Task: estimate the r²SCAN+rVV10 result for the reaction HfCl4 → HfCl3* + Cl* at a full inhibitor layer of butanethiol (bound by BuSH → C4H9S* + H*; 3.6 per nm²), less one molecule per cell, on clean CoSi2(111) terminated by a Si-Co-Si trilayer (1.10 nm² supercell) (remark: not checked against measurements).
Answer: reaction energy (from the separated reactants to the adsorbed products) -0.98 eV

Q: What does r²SCAN+rVV10 give for the reaction O-H* + HfCl4 → O-HfCl3* + HCl at a full inhibitor layer of butyl(dimethylamino)dimethylsilane (bound by SiMe2(nBu)(NMe2) + H* → SiC6H15* + C2H7N; 2.5 per nm²) on amorphous HfO2 surface with an OH density of 6.7 nm⁻² (1.19 nm² supercell) (remark: not checked against measurements; one patch of a glass that a learned potential made; the top may be a constrained point on the way into the layer)?
A: The transition-state energy (relative to the separated reactants) is 0.91 eV and the shift of the transition-state energy by the inhibitor (inhibited less uninhibited surface, each at its best site) is 2.56 eV.

Q: What does transition-state theory on rev-vdW-DF2//r²SCAN+rVV10 give for the reaction [C4H7O]* + Mo(cht)(CO)3 → [C4H7O]Mo(cht)(CO)2* + CO (Mo(cht)(CO)3 = tricarbonyl(cycloheptatriene)molybdenum) at a full inhibitor layer of butanal (bound by butanal → C4H7O* + ½ H2; 4.0 per nm²) on bare W(110) (1.48 nm² cell, gas at 10 Pa) (remark: not checked against measurements; a spectator ligand has slipped on or left its metal; an unconfirmed saddle; the separated products may be too high; the top may be a constrained point on the way into the layer; with estimated vibrations)?
A: The log10 of the net rate per site in s⁻¹, ignoring competing reactions (150 °C) is -26.8, the log10 of the net rate per site in s⁻¹, ignoring competing reactions (250 °C) is -22.6 and the log10 of the net rate per site in s⁻¹, ignoring competing reactions (350 °C) is -19.7.

Task: estimate the optB88-vdW//r²SCAN+rVV10 result for the reaction RuCp2 → Ru(C5H5)* + C5H5* (RuCp2 = bis(cyclopentadienyl)ruthenium) on Ru(0001), with a full layer of H in fcc hollows (1.01 nm² cell) (remark: r2SCAN+rVV10 missed its lab check on barriers; the saddle covers only part of the step; the saddle may be that of another motion).
Answer: activation barrier (from the adsorbed state) 1.98 eV and transition-state energy (relative to the separated reactants) 1.32 eV

Task: estimate the r²SCAN+rVV10 result for the reaction CoCp(CO)2 → Co(C5H5)(CO)* + CO* (CoCp(CO)2 = dicarbonyl(cyclopentadienyl)cobalt) at a full inhibitor layer of butanethiol (bound by BuSH → C4H9S* + ½ H2; 6.1 per nm²) on clean Cu(111) surface (1.48 nm² supercell) (remark: not checked against measurements; the inhibitors move aside, over an unknown barrier; the top may be a constrained point on the way into the layer).
Answer: transition-state energy (relative to the separated reactants) 4.92 eV and shift of the transition-state energy by the inhibitor (inhibited less uninhibited surface, each at its best site) 5.99 eV

Q: What does r²SCAN+rVV10 give for the reaction O-H* + Ru(EtCp)2 → O-Ru(EtCp)* + EtCpH (Ru(EtCp)2 = bis(ethylcyclopentadienyl)ruthenium) at a full inhibitor layer of octylphosphonic acid (bound by OctPO3H2 + OH* → PC8H18O3* + H2O; 4.1 per nm²), less one molecule per cell, on amorphous SiO2 surface with an OH density of 4.1 nm⁻² (1.45 nm² supercell) (remark: not checked against measurements; one patch of a glass that a learned potential made; the reference layer relaxed to a lower form; the slab has a lower form)?
A: The reaction energy (from the separated reactants to the adsorbed products) is 1.37 eV.

Q: What does rev-vdW-DF2//r²SCAN+rVV10 give for the reaction [C4H9S]* + ZnEt2 → Et* + [C4H9S]ZnEt (ZnEt2 = diethylzinc) at a full inhibitor layer of butanethiol (bound by BuSH → C4H9S* + ½ H2; 5.6 per nm²) on pristine TiN(100) (1.78 nm² supercell) (remark: not checked against measurements; in the adsorbed product the ligand only bridges to the surface; the reference layer relaxed to a lower form)?
A: The reaction energy (from the separated reactants to the adsorbed products) is 1.52 eV.

Task: estimate the transition-state theory on rev-vdW-DF2//r²SCAN+rVV10 result for the reaction MoO2Cl2 → MoOCl2* + O* on Si(100)-(2×1), with one NH2 and one H on each dimer, and every NH2 on the same side of the row (1.18 nm² cell, gas at 10 Pa) (remark: this method missed its lab check on sticking probabilities; an approximate top, which may be no true saddle; its electronic state is in doubt; with estimated vibrations).
Answer: Arrhenius activation energy of the reaction from the adsorbed state (250 °C) 0.70 eV, log10 of the rate constant of the reaction from the adsorbed state in s⁻¹ (250 °C) 6.1, log10 of the reverse rate constant in s⁻¹ (250 °C) -3.3 and log10 of the reaction probability per collision (250 °C) -3.6

Task: estimate the r²SCAN+rVV10 result for the reaction [C5H5N]* + Ru(tmm)(CO)3 → [C5H5N]Ru(tmm)(CO)2* + CO (Ru(tmm)(CO)3 = tricarbonyl(trimethylenemethane)ruthenium) at a full inhibitor layer of pyridine (bound by pyridine → pyridine*; 1.9 per nm²), less one molecule per cell, on disordered RuO2 layer on Ru(0001), with 3.8 OH per nm² (a model of ruthenium's native oxide) (1.57 nm² cell) (remark: not checked against measurements; from a constrained structure, not a true saddle; one patch of a glass that a learned potential made; other bonds change too).
Answer: transition-state energy (relative to the separated reactants) 1.72 eV

Q: What does transition-state theory on optB88-vdW//r²SCAN+rVV10 give for MoO2Cl2 adsorbed on a full inhibitor layer of pinacolborane (bound by HBpin → BC6H12O2* + ½ H2; 2.6 per nm²), less one molecule per cell, on bare Mo(110) (1.54 nm² cell) (remark: not checked against measurements; with estimated vibrations)?
A: The Arrhenius activation energy of molecular desorption (400 °C) is 5.18 eV, the log10 of the rate constant of molecular desorption in s⁻¹ (250 °C) is -31.8, the log10 of the rate constant of molecular desorption in s⁻¹ (400 °C) is -20.6 and the log10 of the rate constant of molecular desorption in s⁻¹ (550 °C) is -13.6.

Q: What does rev-vdW-DF2//r²SCAN+rVV10 give for the reaction Hf(NMe2)4 → C8H23HfN4* + H* (by C-H scission, on the surface's metal atoms; Hf(NMe2)4 = tetrakis(dimethylamido)hafnium) at a full inhibitor layer of (dimethylamino)trimethylsilane (bound by SiMe3(NMe2) → SiC5H14N* + ½ H2; 1.9 per nm²) on distorted bare cubic TaN(100) surface (1.54 nm² supercell) (remark: not checked against measurements; its electronic state is in doubt; the ideal slab's distortion is peculiar to this cell)?
A: The reaction energy (from the separated reactants to the adsorbed products) is -1.26 eV.

Task: estimate the transition-state theory on r²SCAN+rVV10 result for bis(ethylcyclopentadienyl)ruthenium adsorbed on amorphous Al2O3 with 7.2 F per nm² (1.11 nm² cell, gas at 10 Pa) (remark: not checked against measurements; one patch of a glass that a learned potential made; the slab has a lower form).
Answer: log10 of the equilibrium fractional coverage by the intact molecule, ignoring reactions (250 °C) -2.4

Task: estimate the transition-state theory on rev-vdW-DF2//r²SCAN+rVV10 result for the reaction [C2H3O2]* + Hf(NMe2)4 → NMe2* + [C2H3O2]Hf(NMe2)3* (Hf(NMe2)4 = tetrakis(dimethylamido)hafnium) at a full inhibitor layer of acetic acid (bound by AcOH → C2H3O2* + H*; 3.2 per nm²), less one molecule per cell, on clean C54-TiSi2(001) (supercell area 1.57 nm², p_gas = 10 Pa) (remark: not checked against measurements; an unconfirmed saddle; the slab has a lower form; with estimated vibrations).
Answer: log10 of the rate constant of the reaction from the adsorbed state in s⁻¹ (250 °C) -4.4

Q: What does transition-state theory on rev-vdW-DF2//r²SCAN+rVV10 give for the reaction Hf(NMe2)4 → C8H23HfN4* + H* (by C-H scission; Hf(NMe2)4 = tetrakis(dimethylamido)hafnium) at a full inhibitor layer of butanal (bound by butanal → C4H7O* + ½ H2; 6.1 per nm²), less one molecule per cell, on clean Co(0001) surface (supercell area 1.47 nm², p_gas = 10 Pa) (remark: not checked against measurements; a product has no bond to the surface, and might desorb; an unconfirmed saddle; assumes that the H is carried off; the inhibitors move aside, over an unknown barrier; the reference layer relaxed to a lower form; with estimated vibrations)?
A: The log10 of the net rate per site in s⁻¹, ignoring competing reactions (150 °C) is -21.7, the log10 of the net rate per site in s⁻¹, ignoring competing reactions (250 °C) is -18.6 and the log10 of the net rate per site in s⁻¹, ignoring competing reactions (350 °C) is -16.4.

Q: What does optB88-vdW//r²SCAN+rVV10 give for the reaction O-H* + Ru(EtCp)2 → O-Ru(EtCp)* + EtCpH (Ru(EtCp)2 = bis(ethylcyclopentadienyl)ruthenium) on hydroxylated rutile SnO2(110) with terminal and bridging OH at 4.7 and 4.7 per nm² respectively (1.29 nm² supercell) (remark: r2SCAN+rVV10 missed its lab check on barriers; an electron probably moves on adsorption; sensitive to the slab's thickness)?
A: The activation barrier (from the adsorbed state) is 2.02 eV.

Task: estimate the optB88-vdW//r²SCAN+rVV10 result for a full inhibitor layer of trimethoxy(propyl)silane (bound by Si(nPr)(OMe)3 + H* → SiC5H13O2* + CH4O) on wurtzite CoO(0001) with 5.7 bridging OH per nm² (a model of cobalt's native oxide) (1.40 nm² cell, 2.8 molecules per nm²) (remark: r2SCAN+rVV10 missed its lab check on layers' densities and losses; this method nearly closes the oxide's gap).
Answer: mean reaction energy per molecule -1.07 eV

Q: What does transition-state theory on rev-vdW-DF2//r²SCAN+rVV10 give for the reaction Mo(NMe2)3* + H2 → MoH(NMe2)2* + HNMe2 on amorphous TiO2 with 4.1 OH per nm², carrying the product of O-H* + Mo(NMe2)4 → O-Mo(NMe2)3* + HNMe2 (1.46 nm² cell, gas at 10 Pa) (remark: not checked against measurements; a lower path may exist; one patch of a glass that a learned potential made; the precursor's own reaction is doubtful)?
A: The Arrhenius activation energy of the reaction from the adsorbed state (250 °C) is 0.79 eV, the log10 of the rate constant of the reaction from the adsorbed state in s⁻¹ (250 °C) is 2.0, the log10 of the reverse rate constant in s⁻¹ (250 °C) is 7.3 and the log10 of the forward rate per site in s⁻¹, ignoring the reverse reaction (250 °C) is -5.5.

Task: estimate the transition-state theory on r²SCAN+rVV10 result for HfCl4 adsorbed on a full inhibitor layer of butanal (bound by butanal → C4H7O* + ½ H2; 5.4 per nm²), less one molecule per cell, on clean Pt(111) surface (1.67 nm² supercell) (remark: not checked against measurements; the reference layer relaxed to a lower form; with estimated vibrations).
Answer: Arrhenius activation energy of molecular desorption (250 °C) 1.33 eV, log10 of the prefactor of molecular desorption in s⁻¹ (250 °C) 17.2, log10 of the rate constant of molecular desorption in s⁻¹ (150 °C) 1.3, log10 of the rate constant of molecular desorption in s⁻¹ (250 °C) 4.3 and log10 of the rate constant of molecular desorption in s⁻¹ (350 °C) 6.4